| crystal | space group | system | functional | remark | surface energy per unit area [J m-2] |
|---|---|---|---|---|---|
| RhAs | Pnma | (100) surface, 8.4 Å film | LDA | doubtful: it includes the strain energy of another functional's geometry | 1.96 |
| AlY$_{3}$ | Pm$\bar{3}$m, No. 221 | (111) facet, thickness t = 10.9 Å | r²SCAN+SOC | doubtful: it includes the strain energy of another functional's geometry | 1.06 |
| PdMnS$_{2}$ | R$\bar{3}$m, No. 166 | (11$\bar{2}$0) facet, thickness t = 6.2 Å | vdW-DF2 | doubtful: it includes the strain energy of another functional's geometry | 0.54 |
| PdIr$_{2}$Si$_{2}$ | P4/mbm, No. 127 | (100) facet, thickness t = 7.0 Å | r²SCAN+SOC | - | 2.17 |